DFT results

When Pd6Ni2AuSn3 in No. 12 is calculated with PBEsol, the density of states within about 0.4 eV of the Fermi level is 0.357 states/eV per atom.